DFT results

At the WC level, ordered In0.5Ga0.5AlO3 (R3) (+2.4% (0001) biaxial strain) shows a conduction-band effective mass of 0.26 mₑ.